Calculated properties

r²SCAN run on zuktamrurite (FeP₂), (1 1 0) surface, outermost layer P, subsurface P and 2 Fe, from the bulk band edges finished: electron affinity χ = 5.0 eV